According to DD-RSH-CAM, an Er-for-W substitution in 2H-WSe₂ (remark: a charge may not be stable; this method missed its lab check; 4f levels left out) has a transition level above valence band (-2/-3) of 1.40 eV and a transition level below conduction band (-2/-3) of 0.11 eV.